tBuNH2 adsorbed on bare Mo(110), associative (non-dissociative) adsorption at 0.89 nm⁻²; vdW-DF2; shortest N(adsorbate)-Mo(surface) bond length: 2.45 Å